DFT-r2SCAN predicts that cubic Ba3 Pt4 Zn4 [I$\bar{4}$3m] has a formation energy of -0.70 eV per atom.

r²SCAN+U gives UGeO4 [I41/a] a formation energy of -2.80 eV per atom.

r²SCAN+rVV10 gives monoclinic Ba2 Np1 S6 Y1 [P2$_{1}$/c] a formation energy of -2.16 eV per atom.

r²SCAN+rVV10 predicts that monoclinic Br6 Cd2 In1 Tl1 [C2/c] has a formation energy of -0.90 eV per atom.

r²SCAN+U+rVV10 predicts that monoclinic Fe2 I8 Ru1 [C2/m] has a formation energy of -0.19 eV per atom.

DFT-r2SCAN gives Ba3Sr [P2/m] a formation energy of -0.02 eV per atom.

DFT-r2SCAN gives rhombohedral Ag1 La1 O3 [R$\bar{3}$c] a formation energy of -1.87 eV per atom.

DFT-r2SCAN gives hexagonal F9 Ga2 Rb3 [P6$_{3}$/mmc] a formation energy of -3.01 eV per atom.

DFT-r2SCAN predicts that Fe4Co3 [R-3m] has a formation energy of -0.17 eV per atom.

DFT-r2SCAN predicts that rhombohedral Na3 O8 Pd1 Tl3 [R$\bar{3}$m] has a formation energy of -1.10 eV per atom.

DFT-r2SCAN predicts that tetragonal In1 Ir2 Mg2 Sc5 [P4/mbm] has a formation energy of -0.55 eV per atom.

DFT-r2SCAN predicts that tetragonal Cu1 La2 Pd4 Si3 [P$\bar{4}$m2] has a formation energy of -0.85 eV per atom.

DFT-r2SCAN gives La2YbS4 [I-42d] a formation energy of -2.49 eV per atom.

DFT-r2SCAN gives tetragonal Ga2 Ti3 W1 [P4/mmm] a formation energy of -0.39 eV per atom.

DFT-r2SCAN predicts that Mg6PtAg5 [Cmmm] has a formation energy of -0.33 eV per atom.

r²SCAN+rVV10 gives trigonal Sb1 Te2 [P$\bar{3}$m1] a formation energy of -0.04 eV per atom.

DFT-r2SCAN predicts that monoclinic As4 Ni4 Ti1 Zr2 [Pm] has a formation energy of -0.81 eV per atom.

DFT-r2SCAN predicts that CaCu2Si2 [P4/nmm] has a formation energy of -0.37 eV per atom.

DFT-r2SCAN gives PrPtSn [Pnma] a formation energy of -1.12 eV per atom.

DFT-r2SCAN predicts that tetragonal Au3 Pd1 Zr2 [P4mm] has a formation energy of -0.73 eV per atom.

r²SCAN+rVV10 predicts that cubic Bi1 K2 Rb1 [Fm$\bar{3}$m] has a formation energy of -0.52 eV per atom.

r²SCAN+U gives tetragonal Co1 Cu1 F6 Fe1 [P4$_{2}$nm] a formation energy of -2.24 eV per atom.

r²SCAN+rVV10 gives K3Tm3ZrS8 [R-3m] a formation energy of -2.13 eV per atom.

r²SCAN+rVV10 predicts that monoclinic C$_{4}$H$_{8}$N$_{2}$O$_{5}$ [P2$_{1}$/c] has a formation energy of -0.75 eV per atom.